Q: What does DFT-r2SCAN give for copper at the coincidence-lattice interface of iridium (111) with the (0001) face of β-phase Si3N4 (minimum-energy site, areal solute density 1/1.60 nm⁻², commensurate 25:3 surface cells, θ = 30°, ε(Si3N4) = 3.2%, 3.2%) (remark: an idealized interface, with no sites tried inside the Si3N4)?
A: The d_min(Cu-Ir) at the Cu solute is 2.55 angstrom, the d_min(Cu-N) at the Cu solute is 3.09 angstrom, the d_min(Cu-Si) at the Cu solute is 3.44 angstrom, the Q_Bader(Cu solute) is 0.38 e, the Hirshfeld-projected local moment on the Cu impurity atom is 0.00 Bohr magnetons and the V_Voronoi of the Cu solute is 16.2 Å^3.

Q: What does rev-vdW-DF2//r2SCAN+rVV10 give for the etch step (*Ge)2GeF2 + HF(g) + NH3(g) → (*Ge)GeF3 + *GeH + NH3(g) (HF breaking the Ge-Ge back bond, with NH3 as the proton's relay; once the site has reacted with 1 HF) on Ge(111), with one H on each top Ge atom (1.25 nm² cell) (remark: not checked against measurements)?
A: The total adsorption energy of the two co-adsorbed reactants (negative for exothermic adsorption) is -1.08 eV, the E(separated products) − E(separated reactants) is 0.02 eV, the reaction energy ΔEr (free reactants to adsorbed products, desorption excluded) is -0.26 eV and the energy required to desorb the volatile reaction product is 0.28 eV.

Task: estimate the HISS result for V_O in a-In-Ga-Zn-O (In:Ga:Zn = 3:2:1) (mean over sites, EF = E_CBM, vs. ½O2) (remark: a learned potential made the glass; not checked against measurements; some of its traps are shallow in r2SCAN, and may ionise in a larger cell).
Answer: formation energy in charge state 0 4.01 eV

Q: What does RPBE//r2SCAN+rVV10 give for the reaction Al(Me2amd)2* + H(Me2amd)(g) → Al(Me2amd)3* + H* (on O) (Me2amd = N,N'-dimethylacetamidinate) at a top Al atom (originally bonded to 3 O) on clean amorphous Al2O3 surface (lateral cell area of 1.11 nm²) (remark: not checked against measurements; a state may be metastable; crowded by its periodic images; one patch of a glass that a learned potential made)?
A: The energy change on ligand uptake is 0.96 eV.

Q: What does PBEsol on rescaled r2SCAN geometries give for a free-standing 0.61 nm diameter [2-1-10] nanowire of TaN (space group P-6m2) (8 atoms per repeat, as Ta4N4)?
A: The maximum atomic magnetic moment is 0.27 Bohr magnetons, the minimum local magnetic moment (negative if antiparallel to the largest) is -0.27 Bohr magnetons and the sum of local magnetic moments per 8-atom cell is 0.00 Bohr magnetons.

Task: estimate the rev-vdW-DF2 result for an ordered monolayer of the thiol C7H8S (R-SH → RS* + H*, R = benzyl, H* on a surface anion) on adsorbate-free monoclinic HfO2(-111) surface (surface density 4.58 molecules per nm², 2 in each cell) (remark: protons moved, so the layer isn't quite the equation's product).
Answer: average number of bonds to the surface 1 per molecule and average S(molecule)–Hf(surface) bond distance 2.70 angstrom

Q: What does DFT-r2SCAN give for an O atom (bonded to 2 In and 2 Ga; 2.80 Å from the defect) at interstitial H (charge -1; as a hydroxyl; nearest metals Ga at 2.3 Å, Ga at 2.6 Å, In at 2.9 Å, Ga at 2.9 Å and Zn at 3.0 Å) in a-InGaZnO4 cooled at a rate of 270 × 10¹² K/s (remark: not checked against measurements; a learned potential made the glass; metals trap two of the electrons, and in HSE06 such forms are almost never as stable as charge +1; includes a lasting rearrangement of the glass; without the cell's charged background, about 0.2 eV higher per unit of positive charge; with the core hole its sign may differ)?
A: The initial-state ΔBE(O 1s) vs. the O mean in the defect-free film is -0.15 eV and the initial-state O 1s core-level shift (CLS) from the same atom's binding energy in the pristine structure is -0.16 eV.

Task: estimate the HSE06 on r2SCAN geometries result for a Zn atom (bonded to 5 O at 1.98 to 2.12 Å) in amorphous phase of In-Ga-Zn-O with 1:1:2 cation stoichiometry (defect-free, melt-quenched sample 6) (remark: such values missed their lab check; a learned potential made the glass).
Answer: C_Q (e²qQ/h) of ⁶⁷Zn 24.4 MHz

Task: estimate the r2SCAN+rVV10//rev-vdW-DF2 result for CH3CH(CH3)OH* dissociation to CH3CH(CH2)OH* + H* at the (111) surface of iridium (remark: not checked against measurements).
Answer: energy change of the surface reaction, each species adsorbed on its own -0.34 eV

Task: estimate the DFT-r2SCAN result for an In atom (bonded to 5 O; 3.23 Å from the defect) at interstitial H (charge -1; as a hydroxyl; nearest metals Zn at 2.4 Å, Ga at 2.5 Å, Zn at 2.6 Å, In at 2.8 Å and In at 3.0 Å) in amorphous phase of In-Ga-Zn-O with 5:1:6 cation stoichiometry (remark: not checked against measurements; a learned potential made the glass; it may ionize in a larger cell; metals trap two of the electrons, and in HSE06 such forms are almost never as stable as charge +1; without the cell's charged background, about 0.2 eV higher per unit of positive charge; with the core hole its sign may differ).
Answer: initial-state ΔBE(In 1s) vs. the In mean in the defect-free film 0.04 eV and initial-state In 1s core-level shift (CLS) from the same atom's binding energy in the pristine structure 0.08 eV

Q: What does harmonic transition-state theory on rev-vdW-DF2 give for the reaction Al(EtCp)(CH3)2* → Al(EtCp)(CH3)* + CH3* on Al/Ni-terminated NiAl(110) (remark: this method missed its lab check on barriers)?
A: The base-10 logarithm of the forward reaction rate constant in s⁻¹ at 200 °C is 10.9, the base-10 logarithm of the forward reaction rate constant in s⁻¹ at 300 °C is 11.3, the base-10 logarithm of the forward reaction rate constant in s⁻¹ at 400 °C is 11.6, the log10 kb (s⁻¹ per site, unit coverages) at 300 °C is 10.4 and the log10 of the reactive sticking coefficient at 300 °C is 0.0.

Task: estimate the DFT (LDA) result for polar orthorhombic (Pca21) Hf0.5Zr0.5O2 with Gd on 12.5% of the cation sites and compensating vacancies on 3.12% of the O sites (no applied stress, random alloy modelled by one Hf14Zr14Gd4O62 SQS, single-domain, axis convention: 1 the longest axis, 3 parallel to P on the fluorite-referenced branch) (remark: not checked against measurements).
Answer: piezoelectric strain constant d33 -2.2 pm/V, piezoelectric strain constant d31 3.3 pm/V, piezoelectric strain constant d32 -3.4 pm/V, piezoelectric strain constant d15 4.5 pm/V, piezoelectric strain constant d24 13.4 pm/V and thin-film piezoelectric coefficient d33,f along c, substrate-clamped -2.30 pm/V

Task: estimate the ωB97M-V//r2SCAN+rVV10 result for the reaction Ru(tmm)(CO)3 → Ru(tmm)(CO)2* + CO (Ru(tmm)(CO)3 = tricarbonyl(trimethylenemethane)ruthenium) at a full inhibitor layer of butylamine (bound by BuNH2 → C4H11N*; 1.7 per nm²), less one molecule per cell, on amorphous Si3N4 with 4.3 NH2 and 4.3 NH per nm² (1.16 nm² cell) (remark: not checked against measurements; a lower path may exist; an unconfirmed saddle; its edge-sharing tetrahedra may be unusually reactive; one patch of a glass that a learned potential made; other bonds change too; the slab has a lower form; the top may be a constrained point on the way into the layer).
Answer: TS energy relative to separated reactants 0.76 eV, activation energy Ea referenced to the adsorbed state 1.57 eV and ΔETS = ETS(with inhibitor) − ETS(without inhibitor), best site on each surface -0.09 eV

Q: What does DFT-HSE06 give for an O atom (bonded to 2 Al at 1.69 to 1.71 Å with an angle of 121°; 2.5 Å into the amorphous Al2O3 from the interface) in a stack of Si(001) with an overlayer of Al2O3 (remark: one small model of the interface)?
A: The IAO-derived net atomic charge q(O) in the ground state is -0.93 e.

Q: What does DFT-r2SCAN give for a vacancy of Si next to interstitial H in 4H-SiC (space group P63mc) (4H polytype, charge -3, Cs symmetry, local vibrational mode: the highest of 3 found about its light atoms, mainly a stretch of C-H) (remark: further local modes may be missing)?
A: The fraction of the mode's kinetic energy localized on the defect's H atom is 0.93, the fractional contribution to the mode kinetic energy from a C neighbour 1.10 Å away from the H of the defect is 0.07 and the angle between the c axis and the displacement of the defect H atom is 71 °.

Q: What does harmonic transition-state theory on RPBE//rev-vdW-DF2 give for cyclo[CH2CH2CH2CH2CH2]* -> cyclo[CH2CH2CH2CH2CH]* + H* on Si-terminated Mo3Si(110) (remark: the barrier may be too low, as DFT didn't follow the whole path; the reactant is unbound in this method, so this means little)?
A: The base-10 logarithm of the forward reaction rate constant in s⁻¹ at 200 °C is -1.2, the base-10 logarithm of the forward reaction rate constant in s⁻¹ at 300 °C is 1.0 and the base-10 logarithm of the forward reaction rate constant in s⁻¹ at 400 °C is 2.5.

Task: estimate the ωB97M-V/SMD//B3LYP-D4 with no outer waters result for aqueous [Ni(NO3)(OH)(H2O)4] (octahedral, triplet, ligand bound by 1 O; ligand, in any protonation state: nitrate).
Answer: Ni–O(ligand) Wiberg bond index 0.14, Wiberg bond order of the Ni–hydroxide bond 0.29, minimum Ni–water Wiberg bond order 0.15 and highest WBI among the Ni–H2O bonds 0.16

Q: What does detailed balance with unit sticking on r2SCAN+rVV10//rev-vdW-DF2 give for HfCl4 adsorbed on Hf/N-terminated HfN(100) (remark: the same calculation in rev-vdW-DF2 missed its lab check on binding energies; the program warned about an electronic state)?
A: The log10(k_des/s⁻¹) at 200 °C is -34.2, the log10(k_des/s⁻¹) at 300 °C is -25.1 and the log10(k_des/s⁻¹) at 400 °C is -18.8.

Task: estimate the a collision-limit estimate on ωB97M-V//PBE0-D3(BJ) result for the gas-phase reaction Hf(OH)(OMe)3 → Hf(OMe)3 + OH (remark: not checked against measurements).
Answer: log10 k∞ (s⁻¹), upper bound, 200 °C -41.0, log10 k∞ (s⁻¹), upper bound, 300 °C -30.6 and log10 k∞ (s⁻¹), upper bound, 400 °C -23.3

Q: What does transition-state theory on r2SCAN+rVV10 with RPBE's prefactor give for a single Cu adatom on Co(0001) with a quarter monolayer of N (remark: not checked against measurements; the added element's arrangement is assumed)?
A: The surface-diffusion hop rate per path, lowest-barrier direction, 25 °C is 5.5e+09 s⁻¹, the surface-diffusion hop rate per path, lowest-barrier direction, 100 °C is 2e+10 s⁻¹ and the surface-diffusion hop rate per path, lowest-barrier direction, 250 °C is 8.7e+10 s⁻¹.

Task: estimate the DFT-r2SCAN result for a Zn atom (bonded to 4 O; 3.54 Å from the defect) at interstitial H (charge -1; as a hydroxyl; nearest metals Ga at 2.4 Å, Zn at 2.6 Å, In at 2.8 Å, In at 2.9 Å and Ga at 3.2 Å) in amorphous phase of In-Ga-Zn-O with 1:4:1 cation stoichiometry (remark: such values missed their lab check; a learned potential made the glass; metals trap two of the electrons, and in HSE06 such forms are almost never as stable as charge +1).
Answer: C_Q (e²qQ/h) of ⁶⁷Zn 22.1 MHz and EFG tensor asymmetry 0.78

Task: estimate the rev-vdW-DF2 result for Al(CH3)3 adsorbed on Mo(110) precovered with 7.1 CH3 per nm² (1.12 nm² cell) (remark: this method missed its lab check on clean surfaces).
Answer: binding energy to the surface (negative if bound) -0.56 eV

Q: What does r2SCAN molecular dynamics give for one impact of a neutral 25 eV Ar atom on two-dimensional MoS2 monolayer (incident along the normal, aimed at a point 0.1 Å from the highest Mo atom, on a line that passes 1.77 Å from S at the top and 1.80 Å from S at the top, slab at 0 K, depths below the host's highest atom, negative above it) (remark: one trajectory, not a mean)?
A: The total kinetic energy of the slab atoms after 164.4 fs is 9.44 eV and the total kinetic energy of the slab atoms after 374.3 fs is 6.15 eV.

Task: estimate the r2SCAN-D4//PBE0-D3(BJ) result for the gas-phase reaction Mo(NtBu)2(NMe2)2 + H2 → Mo(NtBu)2H(NMe2) + HNMe2 (remark: not checked against measurements).
Answer: reaction enthalpy at 298 K 56.4 kJ mol⁻¹